Formula & Symmetry & Theory & Result \\
\hline
C$_7$H$_6$AgNO$_2$ & Pna2$_1$ & r2SCAN+rVV10 & principal component of the electric field gradient at the silver site -19.2 ×10²¹ V/m²; η of the EFG at Ag 0.40; principal component of the electric field gradient at the nitrogen site -4.67 ×10²¹ V/m²; η of the EFG at N 0.87; absolute value of the nuclear quadrupole coupling constant of nitrogen 2.31 MHz; highest NQR transition frequency for N 2.23 MHz \\
C$_{15}$H$_{24}$Cl$_2$FeN$_{24}$O$_8$ & R3 & r2SCAN+rVV10 & m*$_{DOS}$ (electrons) 6.7 m_e; effective DOS N$_c$ (T = 300 K) 4.4e+20 cm^-3; splitting between the lowest and second-lowest conduction bands 0.14 eV; density of states effective mass of holes 23 m_e; VB effective density of states at 300 K 2.7e+21 cm^-3; energy separation ΔE to the next valence band 0.06 eV \\
Y$_2$Rh$_3$Sn$_5$ & Cmc2$_1$ & r2SCAN meta-GGA & σ$_{abs}$/V for a small spherical nanoparticle in water at λ = 400–700 nm 14 μm²/μm³; σ$_{abs}$/V for a small spherical nanoparticle in water at λ = 700–1350 nm 6.6 μm²/μm³ \\
Mg$_6$NiRh$_2$ & P4$_2$/mnm & r2SCAN meta-GGA & E$_f$ -0.29 eV atom⁻¹ \\